C18H10Cl2N2O4 (P21/c) by r²SCAN+rVV10 -> nearest neighbours (H–O) 1.03 Å, nearest neighbours (C–H) 1.08 Å, nearest neighbours (C–O) 1.23 Å, nearest neighbours (C–N) 1.34 Å, nearest neighbours (C–C) 1.36 Å, nearest neighbours (C–Cl) 1.72 Å